Simulation summary

formula, space group, case, method, remark, result
outward diffusion of C at the TiN(100) surface, -, "1.4 C atoms/nm², from its most stable site up to 2.15 Å deep to that on the surface", RPBE + harmonic transition-state theory on rescaled rev-vdW-DF2 geometries and vibrations, not checked against measurements; a host atom moved far off its site, "log₁₀ k (T = 200 °C, k in s⁻¹) 3.6; log₁₀ k (T = 300 °C, k in s⁻¹) 5.3; log₁₀ k (T = 400 °C, k in s⁻¹) 6.4"
CH3CHNH* → CH3CNH* + H* on Pt(111), -, -, rev-vdW-DF2, not checked against measurements, "reaction energy relative to isolated adsorbed species, without coadsorbate interactions -0.40 eV"
amorphous 5:1:3 indium-gallium-zinc oxide, -, "O atom (bonded to 1 In, 1 Ga and 1 Zn at 1.84 to 2.11 Å), defect-free, quenched sample 5", LAK on r2SCAN geometries, such values missed their lab check; a learned potential made the glass, C_Q(¹⁷O) 5.12 MHz
adsorbed SiClI2 on Si-terminated Mo5Si3(110), -, -, rev-vdW-DF2, -, total net Bader charge summed over the adsorbate atoms -0.50 e; change in work function due to adsorption of one adsorbate per 1.01 nm² -0.25 eV; highest adsorbate normal-mode frequency (harmonic approximation) 379 cm^-1
gaseous V(NtBu)I3, -, name: (tert-butylimido)triiodovanadium, ωB97M-V without VV10//ωB97X-D3(BJ), -, dipole moment 3.97 D
P solute atom in the Σ9 (114)/[1-10] symmetric tilt GB of face-centred cubic Cu, -, "substituting for Cu 1.0 Å from the boundary plane, one solute atom per 1.08 nm²", r²SCAN, this method missed its lab check, impurity segregation energy with respect to the substitutional position in bulk Cu (negative = attractive) -0.16 eV
an extra Ir atom in phosphosilicate glass with one P to eight Si, -, "charge 0, mean over cells' lowest sites", r²SCAN, this method missed its lab check; the glass is a bond-switching model, distance between Ir and the closest atom 1.95 Å
structurally rearranged amorphous SiO2 carrying free OH groups after adsorbing 0.7 HF molecules per square nanometer, -, "reaction HF(g) → HF(surface, split or whole), 1.45 nm² cell", RPBE//r2SCAN+rVV10, "not checked against measurements; a rebuilt layer, which a real surface needn't reach; its edge-sharing tetrahedra may be unusually reactive; one patch of a glass that a learned potential made", ΔE_r averaged over coverage from 0 to this value -2.15 eV
reaction O2* → 2 O* on Rh(111) precovered with 2.5 Me-amd per nm², -, "1.57 nm² cell, Me-amd: N,N'-dimethylacetamidinate", r2SCAN+rVV10//rev-vdW-DF2, not checked against measurements; the slab's lower magnetic state isn't used, "reaction energy relative to isolated adsorbed species, without coadsorbate interactions -2.69 eV"
MoC, "P-6m2, no. 187", "K substituting for Mo, rich limits set by the pure elements or spontaneous vacancies, ignoring other compounds", RPBE on r2SCAN geometries, not checked against measurements, dissolution energy of K from bulk K (Mo-rich) 10.10 eV; dissolution energy of K from bulk K (C-rich) 9.73 eV
pristine (-111) facet of m-HfO2, -, "F atom (bonded to C; one of 5 alike) of intact adsorbed hexafluoroacetylacetone (enol), coverage 0.76 per nm²", r2SCAN ΔSCF on r2SCAN+rVV10 geometries, "not checked against measurements; at best metastable, as a reacted form is lower", "ΔE_B(F 1s) vs. F bonded to C in gas-phase Hhfac, mean of 5 alike atoms -1.08 eV; initial-state part of the F 1s shift (relative to F bonded to C in gaseous Hhfac, a mean over 5 such atoms) -0.02 eV; final-state (screening) part of the F 1s shift (relative to F bonded to C in gaseous Hhfac, a mean over 5 such atoms) -1.06 eV"
IrO2, "P42/mnm, no. 136", "Cr solute, rich limits set by the pure elements or spontaneous vacancies, ignoring other compounds", PBEsol on r2SCAN geometries, the same calculation in r2SCAN missed its lab check, "equilibrium E_a for Ir-vacancy-assisted diffusion from the ground-state site, Ir-rich 7.31 eV; activation energy for Ir-vacancy-mediated diffusion at equilibrium under O-rich conditions, referenced to the most stable site 4.66 eV"
Cr-doped Σ3(110) twist grain boundary in bcc molybdenum, -, one solute atom per 0.84 nm², GGA-PBEsol, only its sign in r2SCAN was checked against measurements, "Δ(2γ_int) per solute atom in the Rice-Wang model, solute at its most stable site on either fracture surface (negative = embrittling) 0.23 eV"
lone Sn adatom at a step of Ta(110) whose edge runs along a close-packed row, -, -, transition-state theory on RPBE with PBEsol's prefactor, "the same calculation in r2SCAN+rVV10 missed its lab check on barriers; the prefactor is assumed, and may be tenfold off", "exchange-mediated step-descent rate per path, 25 °C 4.6 s⁻¹; exchange-mediated step-descent rate per path, 100 °C 930 s⁻¹; exchange-mediated step-descent rate per path, 250 °C 390000 s⁻¹; exchange-mediated step-descent rate per path, 400 °C 1.1e+07 s⁻¹"
reaction Ta(CH3NCH2)(N(CH3)2)4* → Ta(N(CH3)2)4* + CH3NCH2* on N-terminated ε-TaN(10-11), -, -, optB88-vdW//rev-vdW-DF2, this method puts whole depositions too far uphill, "reaction energy relative to isolated adsorbed species, without coadsorbate interactions -2.34 eV"
SiO2 on 4H-SiC(1-100), -, Si atom (bonded to 4 C at 1.88 to 1.91 Å; 3.7 Å from the defect's centre; 1.9 Å into the 4H-SiC from the interface) at interstitial H (charge -1; 5.5 Å into the 4H-SiC from the interface) in a stack, PBEsol ΔSCF on HSE06 geometries, atoms' shifts narrowly missed their lab check; one small model of the interface; the frozen core made Si's shifts 12% too large in test molecules, "Si 2p core-level shift relative to the same atom in the defect-free structure -0.45 eV; Si 2p ΔBE, initial-state part (with defect minus without, same atom) -0.44 eV; final-state (screening) contribution to the Si 2p binding energy shift relative to the same atom in the defect-free structure -0.01 eV"